Calculated properties

Task: estimate the r²SCAN result for Br trapped at a vacancy of Si in Mo3Si [Pm-3n] (remark: not checked against measurements; the small cell strains the interstitial, raising its energy).
Answer: log10 of the vacancy-to-host-atom ratio at which half of the bromine is trapped at 100 °C -111.8, log10 of the vacancy-to-host-atom ratio at which half of the bromine is trapped at 400 °C -62.4 and log10 of the vacancy-to-host-atom ratio at which half of the bromine is trapped at 800 °C -39.4

Task: estimate the r²SCAN result for Br trapped at a vacancy of Ru in RuSi [Pm-3m] (remark: not checked against measurements; the small cell strains the interstitial, raising its energy).
Answer: log10 of the vacancy-to-host-atom ratio at which half of the bromine is trapped at 100 °C -68.0, log10 of the vacancy-to-host-atom ratio at which half of the bromine is trapped at 400 °C -38.1 and log10 of the vacancy-to-host-atom ratio at which half of the bromine is trapped at 800 °C -24.1

Q: What does r²SCAN+rVV10 on rescaled r²SCAN geometries give for the V_Ir–Br complex in iridium monosilicide (IrSi) [Pnma] (remark: not checked against measurements; the lowest interstitial has a host atom off its site, which may take a high barrier to reach; the small cell strains the interstitial, raising its energy)?
A: The log10 of the vacancy-to-host-atom ratio at which half of the bromine is trapped at 100 °C is -47.0, the log10 of the vacancy-to-host-atom ratio at which half of the bromine is trapped at 400 °C is -25.8 and the log10 of the vacancy-to-host-atom ratio at which half of the bromine is trapped at 800 °C is -16.0.